{"compound": "Cs3HfF7", "space_group": "Cm", "method": "DFT-r2SCAN", "electron density of states mass [m_e]": 0.51, "effective density of conduction states at 300 K [per cm³]": 9.1e+18, "distance to the next conduction band [eV]": 1.01, "hole density of states mass [m_e]": 24, "effective density of valence states at 300 K [per cm³]": 3e+21, "distance to the next valence band [eV]": 0.45}
{"compound": "Ba2AlCrTe5", "space_group": "Cmc21", "method": "r²SCAN+rVV10", "electron density of states mass [m_e]": 1.8, "effective density of conduction states at 300 K [per cm³]": 6e+19, "distance to the next conduction band of its spin [eV]": 0.26, "hole mass [m_e]": 0.77, "hole density of states mass [m_e]": 1.3, "effective density of valence states at 300 K [per cm³]": 3.9e+19}
{"compound": "TlSmS2", "space_group": "R-3m", "method": "r²SCAN+rVV10", "electron density of states mass [m_e]": 3.3, "effective density of conduction states at 300 K [per cm³]": 1.5e+20, "distance to the next conduction band [eV]": 0.16, "hole mass [m_e]": 0.36, "hole density of states mass [m_e]": 0.38, "effective density of valence states at 300 K [per cm³]": 5.8e+18}
{"compound": "CuAlAt4", "space_group": "I-4", "method": "r²SCAN+rVV10", "electron density of states mass [m_e]": 0.21, "effective density of conduction states at 300 K [per cm³]": 2.4e+18, "distance to the next conduction band [eV]": 1.06, "hole mass [m_e]": 1.5, "hole density of states mass [m_e]": 3.5, "effective density of valence states at 300 K [per cm³]": 1.7e+20}
{"compound": "K2UBr6", "space_group": "P-31m", "method": "r²SCAN+rVV10", "electron density of states mass [m_e]": 9.6, "effective density of conduction states at 300 K [per cm³]": 7.5e+20, "distance to the next conduction band of its spin [eV]": 0.00, "distance to the conduction bottom of the other spin [eV]": 0.88, "hole mass [m_e]": 31, "hole density of states mass [m_e]": 11}
{"compound": "Ca2BiMnO6", "space_group": "P21/m", "method": "r²SCAN+U", "electron density of states mass [m_e]": 2.3, "effective density of conduction states at 300 K [per cm³]": 8.5e+19, "distance to the next conduction band of its spin [eV]": 0.67, "hole mass [m_e]": 2.8, "hole density of states mass [m_e]": 3.0, "effective density of valence states at 300 K [per cm³]": 1.3e+20}
{"compound": "(H3O)VF6", "space_group": "P-1", "method": "r²SCAN+rVV10", "electron density of states mass [m_e]": 32, "effective density of conduction states at 300 K [per cm³]": 4.5e+21, "distance to the next conduction band [eV]": 0.00, "hole mass [m_e]": 11, "hole density of states mass [m_e]": 14, "effective density of valence states at 300 K [per cm³]": 1.3e+21}
{"compound": "HgIn2NpCl6", "space_group": "R3", "method": "r²SCAN+rVV10", "electron density of states mass [m_e]": 16, "effective density of conduction states at 300 K [per cm³]": 1.6e+21, "distance to the next conduction band of its spin [eV]": 0.01, "distance to the conduction bottom of the other spin [eV]": 0.49, "hole mass [m_e]": 2.8, "hole density of states mass [m_e]": 2.7}
{"compound": "Ba2MnRuO6", "space_group": "C2/m", "method": "r²SCAN+U", "electron density of states mass [m_e]": 1.7, "effective density of conduction states at 300 K [per cm³]": 5.4e+19, "distance to the next conduction band of its spin [eV]": 0.03, "distance to the conduction bottom of the other spin [eV]": 1.57, "hole mass [m_e]": 1.1, "hole density of states mass [m_e]": 2.0}
{"compound": "Tl2CeScTe4", "space_group": "P2/m", "method": "r²SCAN+rVV10", "electron density of states mass [m_e]": 1.7, "effective density of conduction states at 300 K [per cm³]": 5.5e+19, "distance to the next conduction band of its spin [eV]": 0.09, "hole mass [m_e]": 1.8, "hole density of states mass [m_e]": 0.93, "effective density of valence states at 300 K [per cm³]": 2.3e+19}
{"compound": "Na2UNp2S6", "space_group": "C2/m", "method": "r²SCAN+rVV10", "electron density of states mass [m_e]": 2.1, "effective density of conduction states at 300 K [per cm³]": 7.9e+19, "distance to the next conduction band of its spin [eV]": 0.43, "distance to the conduction bottom of the other spin [eV]": 1.06, "hole mass [m_e]": 1.4, "hole density of states mass [m_e]": 1.3}
{"compound": "C14H10O6U", "space_group": "C2/m", "method": "r²SCAN+rVV10", "electron density of states mass [m_e]": 22, "effective density of conduction states at 300 K [per cm³]": 2.6e+21, "distance to the next conduction band [eV]": 0.00, "hole mass [m_e]": 3.2, "hole density of states mass [m_e]": 7.0, "effective density of valence states at 300 K [per cm³]": 4.6e+20}